HSE06 gives a 2D sheet of Hf2Pt2Se7S (remark: doubtful: it includes the strain energy of another functional's geometry) an enthalpy of mixing from the two-dimensional end members HfPtSe4 and HfPtS4 of the same structure type of 6.687 meV/atom.